r²SCAN+rVV10 predicts that Rb2PdF5 in P4/mmm, No. 123 has a net moment of 0.00 μB per atom.
r²SCANh gives SrCa7Nb16O32 in Cm a net moment of 0.00 μB per atom.
DFT-r2SCAN predicts that ZrNbAg in P4/nmm has a net moment of 0.00 μB per atom.
r²SCAN+rVV10 gives Y4ThN5 in I4/m, No. 87 a net moment of 0.00 μB per atom.
DFT-r2SCAN gives LaNiBN in P4/nmm, No. 129 a net moment of 0.00 μB per atom.
r²SCANh predicts that La7Ti8RuSb8O48 in P312, No. 149 (remark: the magnetic order is undecided) has a net moment of 0.07 μB per atom.
DFT-r2SCAN gives Y4AgS2 in R-3m a net moment of 0.00 μB per atom.
DFT-r2SCAN gives LaMn16Rh15Si16 in Cm, No. 8 a net moment of 1.26 μB per atom.